tetragonal spinel Cr<sub>2</sub>CuO<sub>4</sub>, gap: own, wavelength: 220, period: 114, width: 34, height: 171 by r2SCAN+U, with independent particles -> n (film, λ = 220 nm) 2.69, imaginary part of the film's refractive index at 220 nm 0.98